N replacing O near the interface of an amorphous SiO2 layer on amorphous InGaZnO4, 3.0 Å deep in the a-InGaZnO4 layer measured from interface 1, bonded to 1 Ga, 1 In and 2 Zn
functional: hybrid DFT (HSE06)
remark: one site in one model; the glass itself may hold the carrier; includes a wider rearrangement of the stack; not converged with the cell's size; an unsure charge correction; this method missed its lab check
transition level above valence band of amorphous InGaZnO4 (+5/-1): 2.33 eV
transition level below conduction band of amorphous InGaZnO4 (+5/-1): 0.30 eV
transition level above valence band of amorphous SiO2 (+5/-1): 2.70 eV
transition level below conduction band of amorphous SiO2 (+5/-1): 4.77 eV

N on O's site with added H near the interface of amorphous Al2O3 on amorphous InGaZnO4, 0.2 Å into the amorphous InGaZnO4 from interface 1
functional: HISS
remark: one site in one model; the passivant doesn't stay bonded at the defect; includes a wider rearrangement of the stack; an unsure charge correction; its depth differs with its charge; the same calculation in HSE06 missed its lab check
transition level above valence band of amorphous InGaZnO4 (+6/+5): 2.21 eV

complex of an O vacancy and 2 substitutional Al (replacing 2 neighboring Hf) close to the amorphous HfO2/amorphous InGaZnO4 interface, d_int = 0.0 Å (in a-HfO2, from interface #1)
functional: TASK
remark: one site in one model; a metastable level in HSE06; the glass itself may hold the carrier; the defect moves or rebonds away from this site; involves a charge at which the stack's own anions bond to each other; an unsure charge correction; the same calculation in HSE06 missed its lab check
transition level above valence band of amorphous InGaZnO4 (+2/+1): 0.44 eV